r2SCAN+rVV10 gives a (100) slab of thorium oxyselenide (ThOSe) in No. 129 (10.0 Å thick film) a VBM depth below vacuum of 4.54 eV.